Computed values

[r²SCAN] cubic YSc3O6 (Ia-3): wavenumber of the highest-lying longitudinal polar phonon = 702 cm⁻¹
[r²SCAN] orthorhombic BaY2ZnO5 (Pnma): wavenumber of the highest-lying longitudinal polar phonon = 603 cm⁻¹
[r²SCAN] Hf2TiPt4Sb4 (I-42m): wavenumber of the highest-lying longitudinal polar phonon = 261 cm⁻¹
[r²SCAN and r²SCAN+rVV10] monoclinic In2Se5 (Cc): wavenumber of the highest-lying longitudinal polar phonon = 253 cm⁻¹
[r²SCAN+U and HSE06] AlWO4 (P21/c): wavenumber of the highest-lying longitudinal polar phonon = 819 cm⁻¹
[r²SCAN and r²SCAN+rVV10] orthorhombic GeO (Pmn2_1): wavenumber of the highest-lying longitudinal polar phonon = 705 cm⁻¹
[r²SCAN+U+rVV10 and HSE06] triclinic CoTa2F12 (P-1): wavenumber of the highest-lying longitudinal polar phonon = 742 cm⁻¹
[r²SCAN and HSE06] monoclinic Eu2(CN2)Cl2 (C2/m): wavenumber of the highest-lying longitudinal polar phonon = 2112 cm⁻¹